1. monoclinic HfO<sub>2</sub>, substitutional selenium impurity at the oxygen site (SeO), O site in a shell of 3 Hf, mean radius 2.08 Å, charge states +2 and +1 with net moments of 0 μB and 1 μB respectively: DD-r2SCAN (remark: it has rearranged away from the named sites; one charge is never the lowest (negative U)) transition level above valence band (+2/+1) 2.89 eV, transition level below conduction band (+2/+1) 3.69 eV
2. 4H-CSi in P6<sub>3</sub>mc, substitutional sulfur impurity at the silicon site (SSi), at the k site of Si, total magnetic moment 1 μ_B for q = +1 and 0 μ_B for q = 0: DFT-r2SCAN (remark: the same atoms are lower as another defect; this method missed its lab check) transition level above valence band (+1/0) 1.85 eV, transition level below conduction band (+1/0) 0.76 eV; vs measured: CSi (4H, P63mc): defect level below the conduction band = 410 meV (for S, donor, deeper level, assigned to cubic site, Hall effect), defect level below the conduction band = 275 meV (for S, donor, shallower level, assigned to hexagonal site, Hall effect)